Calculated properties

## LiIr (space group R3m), pair: Ir Li
a learned potential results
cost of the cheapest exchange of two atoms by a learned potential, in cells that it relaxed and DFT didn't: 1.44 eV
height of the lowest other order in the smallest cells, or in any if it lies clearly below the crystal, by a learned potential, in cells that it relaxed and DFT didn't: 218 meV per atom

## LaNi4Ga (space group P-6m2), pair: Ga Ni
a learned potential results
cost of the cheapest exchange of two atoms by a learned potential, in cells that it relaxed and DFT didn't: 0.07 eV
height of the lowest other order in the smallest cells, or in any if it lies clearly below the crystal, by a learned potential, in cells that it relaxed and DFT didn't: -31 meV per atom

## LiIn2 (space group P-3m1)
a learned potential results
cost of the cheapest exchange of two atoms by a learned potential, in cells that it relaxed and DFT didn't: 0.00 eV
height of the lowest other order in the smallest cells, or in any if it lies clearly below the crystal, by a learned potential, in cells that it relaxed and DFT didn't: -57 meV per atom

## Cu5Zn4Ga (space group R-3m), pair: Ga Zn
a learned potential results
cost of the cheapest exchange of two atoms by a learned potential, in cells that it relaxed and DFT didn't: -0.02 eV
height of the lowest other order in the smallest cells, or in any if it lies clearly below the crystal, by a learned potential, in cells that it relaxed and DFT didn't: -1 meV per atom

## YPt4Ge12 (space group Im-3), pair: Ge Pt
a learned potential results
cost of the cheapest exchange of two atoms by a learned potential, in cells that it relaxed and DFT didn't: 1.68 eV
height of the lowest other order in the smallest cells, or in any if it lies clearly below the crystal, by a learned potential, in cells that it relaxed and DFT didn't: 97 meV per atom